With scalar-relativistic LDA, we obtain for the As + I system (two neutral atoms in free space) (lowest electronic state found, relative to the separate atoms) (remark: not checked against measurements) an interatomic potential energy U(r) at r = 1.3 Å of 57.72 eV, an interatomic potential energy U(r) at r = 1.4 Å of 38.08 eV, an interatomic potential energy U(r) at r = 1.5 Å of 24.51 eV, an interatomic potential energy U(r) at r = 1.6 Å of 15.11 eV, an interatomic potential energy U(r) at r = 1.8 Å of 4.230 eV and an interatomic potential energy U(r) at r = 2 Å of -0.683 eV.